Relaxed structures from a DFT study of Al(N(CH3)2) adsorbed on Al-terminated NiAl(100)

They can include metastable forms and reference structures, such as a clean host or a free molecule. Learned potentials proposed many of the starting structures, and made any amorphous part.

A slab (Al49C2H6NNi36), relaxed in rev-vdW-DF2 with the first 48 atoms held:
94
Lattice="10.3862 0 0 -3.9947 9.5872 0 0 0 27.5" pbc="T T F"
Al 1.997 0.4 6
Al 5.992 1.198 6
Al -0.399 1.997 6
Al 3.595 2.796 6
Al 7.59 3.595 6
Al 1.198 4.394 6
Al 5.193 5.193 6
Al -1.198 5.992 6
Al 2.796 6.791 6
Al 6.791 7.59 6
Al 0.399 8.389 6
Al 4.394 9.188 6
Ni 0 0 7.44
Ni 3.995 0.799 7.44
Ni 7.989 1.598 7.44
Ni 1.598 2.397 7.44
Ni 5.593 3.196 7.44
Ni -0.799 3.995 7.44
Ni 3.196 4.794 7.44
Ni 7.19 5.593 7.44
Ni 0.799 6.392 7.44
Ni 4.794 7.19 7.44
Ni -1.598 7.989 7.44
Ni 2.397 8.788 7.44
Al 1.997 0.4 8.881
Al 5.992 1.198 8.881
Al -0.399 1.997 8.881
Al 3.595 2.796 8.881
Al 7.59 3.595 8.881
Al 1.198 4.394 8.881
Al 5.193 5.193 8.881
Al -1.198 5.992 8.881
Al 2.796 6.791 8.881
Al 6.791 7.59 8.881
Al 0.399 8.389 8.881
Al 4.394 9.188 8.881
Ni 0 0 10.321
Ni 3.995 0.799 10.321
Ni 7.989 1.598 10.321
Ni 1.598 2.397 10.321
Ni 5.593 3.196 10.321
Ni -0.799 3.995 10.321
Ni 3.196 4.794 10.321
Ni 7.19 5.593 10.321
Ni 0.799 6.392 10.321
Ni 4.794 7.19 10.321
Ni -1.598 7.989 10.321
Ni 2.397 8.788 10.321
Al 5.995 1.209 11.745
Al 4.403 9.2 11.747
Al 1.993 0.401 11.779
Al -0.383 1.999 11.789
Al 3.583 2.797 11.772
Al 7.604 3.603 11.76
Al 1.211 4.391 11.784
Al 5.173 5.198 11.772
Al -1.189 5.99 11.79
Al 2.784 6.774 11.76
Al 6.791 7.602 11.764
Al 0.39 8.361 11.759
Ni 4.037 0.759 13.183
Ni 7.988 1.612 13.187
Ni 5.589 3.208 13.214
Ni 7.181 5.587 13.197
Ni 4.772 7.233 13.175
Ni 2.393 8.8 13.159
Ni 10.381 0.004 13.282
Ni 1.591 2.417 13.306
Ni -0.759 3.999 13.259
Ni 3.185 4.779 13.326
Ni 0.807 6.35 13.298
Ni -1.62 7.976 13.272
Al 2.03 0.398 14.598
Al 6.013 1.181 14.598
Al 3.649 2.732 14.584
Al 7.522 3.583 14.616
Al 5.196 5.236 14.621
Al 2.821 6.853 14.572
Al 6.744 7.57 14.615
Al 0.417 8.382 14.586
Al 4.357 9.203 14.611
Al -0.453 1.954 14.693
Al 1.264 4.401 14.748
Al -1.262 6.009 14.687
Al -0.927 3.97 16.345
N 0.985 4.353 16.756
H 1.509 2.304 17.017
H 0.686 6.448 17.005
C 1.693 3.279 17.489
H 2.782 3.469 17.498
C 1.229 5.621 17.482
H 2.307 5.861 17.491
H 1.342 3.236 18.535
H 0.887 5.532 18.528

A slab (Al49C2H6NNi36), relaxed in rev-vdW-DF2 with the first 48 atoms held:
94
Lattice="10.3862 0 0 -3.9947 9.5872 0 0 0 27.5" pbc="T T F"
Al 1.997 0.4 6
Al 5.992 1.198 6
Al -0.399 1.997 6
Al 3.595 2.796 6
Al 7.59 3.595 6
Al 1.198 4.394 6
Al 5.193 5.193 6
Al -1.198 5.992 6
Al 2.796 6.791 6
Al 6.791 7.59 6
Al 0.399 8.389 6
Al 4.394 9.188 6
Ni 0 0 7.44
Ni 3.995 0.799 7.44
Ni 7.989 1.598 7.44
Ni 1.598 2.397 7.44
Ni 5.593 3.196 7.44
Ni -0.799 3.995 7.44
Ni 3.196 4.794 7.44
Ni 7.19 5.593 7.44
Ni 0.799 6.392 7.44
Ni 4.794 7.19 7.44
Ni -1.598 7.989 7.44
Ni 2.397 8.788 7.44
Al 1.997 0.4 8.881
Al 5.992 1.198 8.881
Al -0.399 1.997 8.881
Al 3.595 2.796 8.881
Al 7.59 3.595 8.881
Al 1.198 4.394 8.881
Al 5.193 5.193 8.881
Al -1.198 5.992 8.881
Al 2.796 6.791 8.881
Al 6.791 7.59 8.881
Al 0.399 8.389 8.881
Al 4.394 9.188 8.881
Ni 0 0 10.321
Ni 3.995 0.799 10.321
Ni 7.989 1.598 10.321
Ni 1.598 2.397 10.321
Ni 5.593 3.196 10.321
Ni -0.799 3.995 10.321
Ni 3.196 4.794 10.321
Ni 7.19 5.593 10.321
Ni 0.799 6.392 10.321
Ni 4.794 7.19 10.321
Ni -1.598 7.989 10.321
Ni 2.397 8.788 10.321
Al 1.976 0.399 11.795
Al 5.976 1.226 11.767
Al -0.403 1.979 11.765
Al 3.589 2.821 11.798
Al 7.573 3.586 11.766
Al 1.215 4.404 11.766
Al 5.2 5.168 11.798
Al -1.195 6.01 11.765
Al 2.813 6.764 11.767
Al 6.812 7.591 11.795
Al 0.366 8.394 11.763
Al 4.427 9.182 11.763
Ni 2.397 8.788 13.024
Ni 3.999 0.801 13.217
Ni 7.969 1.568 13.19
Ni 1.538 2.438 13.23
Ni -0.799 3.995 13.176
Ni 7.25 5.552 13.23
Ni 0.82 6.421 13.19
Ni 4.79 7.188 13.216
Ni -1.561 8.015 13.345
Ni 6.354 9.562 13.345
Ni 5.588 3.139 13.359
Ni 3.201 4.851 13.359
Al 1.998 0.451 14.627
Al -0.448 2.013 14.612
Al 3.545 2.78 14.63
Al 7.628 3.558 14.616
Al 1.161 4.431 14.616
Al 5.244 5.209 14.63
Al -1.15 5.977 14.612
Al 6.79 7.538 14.627
Al 6.009 1.119 14.72
Al 2.78 6.87 14.72
Al 0.47 8.405 14.685
Al 4.324 9.172 14.685
Al 2.397 8.789 16.532
N 2.401 8.789 18.338
H 6.296 1.301 18.492
H 2.501 6.69 18.494
C 6.341 0.41 19.136
C 2.46 7.583 19.138
H 5.449 0.424 19.796
H 7.231 0.509 19.79
H 1.573 7.484 19.796
H 3.355 7.569 19.792

A slab (Al49C2H6NNi36), relaxed in rev-vdW-DF2 with the first 48 atoms held:
94
Lattice="10.3862 0 0 -3.9947 9.5872 0 0 0 27.5" pbc="T T F"
Al 1.997 0.4 6
Al 5.992 1.198 6
Al -0.399 1.997 6
Al 3.595 2.796 6
Al 7.59 3.595 6
Al 1.198 4.394 6
Al 5.193 5.193 6
Al -1.198 5.992 6
Al 2.796 6.791 6
Al 6.791 7.59 6
Al 0.399 8.389 6
Al 4.394 9.188 6
Ni 0 0 7.44
Ni 3.995 0.799 7.44
Ni 7.989 1.598 7.44
Ni 1.598 2.397 7.44
Ni 5.593 3.196 7.44
Ni -0.799 3.995 7.44
Ni 3.196 4.794 7.44
Ni 7.19 5.593 7.44
Ni 0.799 6.392 7.44
Ni 4.794 7.19 7.44
Ni -1.598 7.989 7.44
Ni 2.397 8.788 7.44
Al 1.997 0.4 8.881
Al 5.992 1.198 8.881
Al -0.399 1.997 8.881
Al 3.595 2.796 8.881
Al 7.59 3.595 8.881
Al 1.198 4.394 8.881
Al 5.193 5.193 8.881
Al -1.198 5.992 8.881
Al 2.796 6.791 8.881
Al 6.791 7.59 8.881
Al 0.399 8.389 8.881
Al 4.394 9.188 8.881
Ni 0 0 10.321
Ni 3.995 0.799 10.321
Ni 7.989 1.598 10.321
Ni 1.598 2.397 10.321
Ni 5.593 3.196 10.321
Ni -0.799 3.995 10.321
Ni 3.196 4.794 10.321
Ni 7.19 5.593 10.321
Ni 0.799 6.392 10.321
Ni 4.794 7.19 10.321
Ni -1.598 7.989 10.321
Ni 2.397 8.788 10.321
Al 1.965 0.404 11.765
Al 6.024 1.194 11.765
Al -0.421 1.995 11.797
Al 3.578 2.824 11.765
Al 7.589 3.577 11.765
Al 1.192 4.415 11.798
Al 5.176 5.185 11.765
Al -1.182 5.999 11.765
Al 2.802 6.77 11.798
Al 6.791 7.608 11.764
Al 0.416 8.361 11.765
Al 4.415 9.19 11.797
Ni 3.995 0.799 13.023
Ni 1.603 2.394 13.223
Ni 5.575 3.169 13.184
Ni -0.857 4.033 13.234
Ni 7.19 5.592 13.169
Ni 4.852 7.151 13.234
Ni -1.581 8.014 13.182
Ni 2.391 8.791 13.224
Ni 0.042 0.022 13.35
Ni 7.946 1.575 13.351
Ni 3.192 4.744 13.352
Ni 0.803 6.441 13.352
Al -0.401 2.046 14.628
Al 7.54 3.616 14.615
Al 1.152 4.377 14.628
Al 5.232 5.155 14.615
Al -1.238 6.029 14.615
Al 2.842 6.808 14.628
Al 6.841 7.569 14.615
Al 4.395 9.138 14.628
Al 2.072 0.407 14.699
Al 5.917 1.189 14.701
Al 3.616 2.722 14.705
Al 0.377 8.462 14.703
Al 3.993 0.796 16.529
N 3.977 0.78 18.335
H 5.043 2.588 18.52
H -1.09 8.557 18.457
C -0.643 9.319 19.115
C 4.582 1.813 19.151
H 2.546 0.13 19.765
H 5.371 1.402 19.812
H 3.835 2.309 19.803
H 0.087 8.809 19.775
